Computed values

SnPbCa₂Si₂O₁₀ [P1̄], neutral missing O atom (v_O), O-rich chemical potentials by DFT (r2SCAN) => energy of formation 1.48 eV